Calculated properties

Ta7Al (Im-3m)
functional: PBEsol
density ρ: 15.45 g/cm^3
formation energy ΔE_cp relative to the most competing phases: 51 meV/atom
DOS at the Fermi level: 1.03 per eV per atom

YIr4B4 (P42/n), no spin
functional: r2SCAN
density ρ: 13.07 g/cm^3
cohesive energy E_c: 7.00 eV atom⁻¹
DOS at the Fermi level: 0.241 per eV per atom

LiCaZnSiC6 (Cm)
functional: r2SCAN
density ρ: 2.73 g/cm^3
cohesive energy E_c: 5.71 eV atom⁻¹
DOS at the Fermi level: 0.172 per eV per atom

Fe2NiGa (F-43m)
functional: r2SCAN
density ρ: 8.52 g/cm^3
cohesive energy E_c: 4.39 eV atom⁻¹
DOS at the Fermi level: 0.412 per eV per atom

beryllium silicon nitride (BeSiN2) (Pmc21)
functional: r2SCAN
density ρ: 3.25 g/cm^3
formation energy ΔE_cp relative to the most competing phases: -141 meV/atom
cohesive energy E_c: 5.89 eV atom⁻¹
experiment: BeSiN2 (wurtzite, P63mc): density = 3.24 g/cm³ (calculated from lattice parameters, X-ray)

Sc2MgZrAs4 (I4/mmm)
functional: r2SCAN
density ρ: 5.07 g/cm^3
formation energy ΔE_cp relative to the most competing phases: 33 meV/atom
cohesive energy E_c: 4.64 eV atom⁻¹
DOS at the Fermi level: 0.12 per eV per atom

Mg3Ti2H (Cmcm)
functional: r2SCAN
density ρ: 2.76 g/cm^3
formation energy ΔE_cp relative to the most competing phases: 90 meV/atom
cohesive energy E_c: 2.85 eV atom⁻¹
DOS at the Fermi level: 0.48 per eV per atom

SnTe3 (P21)
functional: r2SCAN
density ρ: 6.26 g/cm^3
formation energy ΔE_cp relative to the most competing phases: 56 meV/atom
cohesive energy E_c: 2.60 eV atom⁻¹
DOS at the Fermi level: 0.29 per eV per atom

La6MoO12 (R-3)
functional: r2SCAN
density ρ: 6.13 g/cm^3
formation energy ΔE_cp relative to the most competing phases: 6 meV/atom
cohesive energy E_c: 6.76 eV atom⁻¹

Nb2Si3As (Cmcm)
functional: r2SCAN
density ρ: 6.12 g/cm^3
formation energy ΔE_cp relative to the most competing phases: 67 meV/atom
cohesive energy E_c: 5.47 eV atom⁻¹
DOS at the Fermi level: 0.29 per eV per atom

RaHfO3 (Pm-3m)
functional: r2SCAN
density ρ: 10.01 g/cm^3
formation energy ΔE_cp relative to the most competing phases: -55 meV/atom
cohesive energy E_c: 6.84 eV atom⁻¹

AcCuSb2 (I4/mmm)
functional: r2SCAN+rVV10
density ρ: 8.36 g/cm^3
formation energy ΔE_cp relative to the most competing phases: -6 meV/atom
cohesive energy E_c: 4.19 eV atom⁻¹
DOS at the Fermi level: 0.33 per eV per atom